Calculated properties

According to DFT-PBEsol, substitutional Al on the Si site (AlSi) (6-fold site) in Ge<sub>3</sub>Si<sub>3</sub>N<sub>8</sub> (R-3m) (1 out of 6) (remark: doubtful: the moment doesn't fit the electron count, so bands are partly filled on this k-mesh) has a net spin magnetic moment per cell of 0.729 μ_B and a largest single-site spin moment (m<sub>max</sub>) of 0.047 μ_B.